MACE-MPA-0 (machine-learned potential) gives Hf1 N4 Nb1 Zr2 (R3m) an isotropic shear modulus μ (Hill approximation) of 115.8 GPa, an isotropic Young's modulus in the Voigt–Reuss–Hill (VRH) scheme of 304.0 GPa, a C11 of 413.9 GPa, a C12 of 180.2 GPa, a C13 of 211.4 GPa and a C33 of 392.0 GPa.
PET-OMat-S (machine-learned potential) predicts that C4 Hf1 N4 Ti7 (R3m) has an isotropic shear modulus μ (Hill approximation) of 165.6 GPa, an isotropic Young's modulus in the Voigt–Reuss–Hill (VRH) scheme of 407.4 GPa, a C11 of 469.6 GPa, a C12 of 141.2 GPa, a C13 of 146.3 GPa and a C33 of 458.7 GPa.
EAM (force field) predicts that Mo1 Ta1 W4 (P2₁/m) has an isotropic shear modulus μ (Hill approximation) of 133.1 GPa, an isotropic Young's modulus in the Voigt–Reuss–Hill (VRH) scheme of 344.0 GPa, an isotropic Poisson ratio (VRH) of 0.292, a longitudinal acoustic velocity (polycrystalline average) of 5.112 km/s, a S-wave velocity of the polycrystalline material of 2.770 km/s and a Debye temperature from elastic constants of 364.1 K.
PET-OMAD-S (machine-learned potential) predicts that Au3 Ba2 In9 Sr1 (Fmm2) has an isotropic shear modulus μ (Hill approximation) of 20.88 GPa, an isotropic Young's modulus in the Voigt–Reuss–Hill (VRH) scheme of 54.95 GPa, a highest phonon frequency at q = 0 for the cell used in the calculation of 169.6 1/cm, an enthalpy of mixing ΔH_mix from the I4mm end members BaAuIn₃ and SrAuIn₃ of 1.722 meV/atom, an isotropic Poisson ratio (VRH) of 0.316 and a longitudinal acoustic velocity (polycrystalline average) of 3.062 km/s.
MACE-MPA-0 (machine-learned potential) predicts that Cr2 Cu1 Ti6 V6 (Fmmm) has an isotropic shear modulus μ (Hill approximation) of 27.76 GPa, an isotropic Young's modulus in the Voigt–Reuss–Hill (VRH) scheme of 77.48 GPa, a highest phonon frequency at q = 0 for the cell used in the calculation of 233.7 1/cm, an isotropic Poisson ratio (VRH) of 0.396, a longitudinal acoustic velocity (polycrystalline average) of 5.214 km/s and a S-wave velocity of the polycrystalline material of 2.166 km/s.
PET-OMat-S (machine-learned potential) predicts that W2 Zr1 (P6₃/mmc) has an isotropic shear modulus μ (Hill approximation) of 73.14 GPa, an isotropic Young's modulus in the Voigt–Reuss–Hill (VRH) scheme of 195.4 GPa, a C11 of 315.3 GPa, a C12 of 154.7 GPa, a C13 of 134.9 GPa and a C33 of 304.4 GPa.
PET-OMat-S (machine-learned potential) predicts that Y4BS3 (Cmmm) has an isotropic shear modulus μ (Hill approximation) of 57.57 GPa, an isotropic Young's modulus in the Voigt–Reuss–Hill (VRH) scheme of 141.0 GPa, a highest phonon frequency at q = 0 for the cell used in the calculation of 440.5 1/cm, an isotropic Poisson ratio (VRH) of 0.224, a longitudinal acoustic velocity (polycrystalline average) of 5.936 km/s and a S-wave velocity of the polycrystalline material of 3.539 km/s.
MACE-MPA-0 (machine-learned potential) gives Ag2 S5 Sr2 U1 (C2/m) an isotropic shear modulus μ (Hill approximation) of 20.84 GPa, an isotropic Young's modulus in the Voigt–Reuss–Hill (VRH) scheme of 54.07 GPa, a highest phonon frequency at q = 0 for the cell used in the calculation of 269.2 1/cm, an isotropic Poisson ratio (VRH) of 0.297, a longitudinal acoustic velocity (polycrystalline average) of 3.645 km/s and a S-wave velocity of the polycrystalline material of 1.959 km/s.